First-principles data

tetragonal IrPdNi₄Ge₄Si₂ (I4mm, tetragonal), (100) in-plane biaxial strain of +1.6% by SOGGA -> near-Fermi-level density of states (DOS, window half-width ≈ 0.4 eV) 0.491 states/eV per atom
In4Ga2P3As3 (P3m1) by DFT-PBEsol -> ΔHf -0.22 eV per atom